Calculated properties

When gaseous SO2F2 (name: sulfuryl fluoride) is calculated with binary-encounter-Bethe (BEB) theory on G0W0 levels//ωB97X-D3(BJ) (remark: not checked against measurements), the total cross section for ionization by electron impact at 15 eV is 0.0842 Å², the total cross section for ionization by electron impact at 20 eV is 0.910 Å², the total cross section for ionization by electron impact at 30 eV is 3.10 Å², the total cross section for ionization by electron impact at 50 eV is 5.62 Å², the total cross section for ionization by electron impact at 70 eV is 6.71 Å² and the total cross section for ionization by electron impact at 100 eV is 7.20 Å².
When gaseous GeFCl3 (name: trichlorofluorogermane) is calculated with binary-encounter-Bethe (BEB) theory on G0W0 levels//ωB97X-D3(BJ) (remark: not checked against measurements), the total cross section for ionization by electron impact at 15 eV is 1.03 Å², the total cross section for ionization by electron impact at 20 eV is 4.01 Å², the total cross section for ionization by electron impact at 30 eV is 8.39 Å², the total cross section for ionization by electron impact at 50 eV is 12.2 Å², the total cross section for ionization by electron impact at 70 eV is 13.0 Å² and the total cross section for ionization by electron impact at 100 eV is 12.8 Å².
We ran binary-encounter-Bethe (BEB) theory on Hartree-Fock orbitals with an ωB97M-V threshold on gaseous GaF3 (name: gallium trifluoride) (remark: not checked against measurements; its ionization threshold is unsure) and found that its total cross section for ionization by electron impact at 15 eV is 0.00547 Å² and its total cross section for ionization by electron impact at 20 eV is 0.617 Å².